Calculated properties

| compound | system | theory | remark | In 3d core-level shift (CLS) from the mean In binding energy in the pristine film [eV] |
|---|---|---|---|---|
| amorphous InGaZnO$_4$ generated with a cooling rate of 270 K/ps | In atom (with a share of the trapped electrons; neighbours O at 2.10, 2.11, 2.12 and 2.51 Å; nearest metal Ga at 2.76 Å; 1.8 Å from the defect) at an O vacancy (charge 0; the missing O was bonded to 1 In, 1 Ga and 2 Zn; nearest metals Ga at 1.7 Å, In at 1.8 Å, Zn at 2.5 Å, Zn at 2.6 Å and Ga at 3.4 Å) | HSE06 ΔSCF on r2SCAN geometries | not checked against measurements; a learned potential made the glass | -0.42 |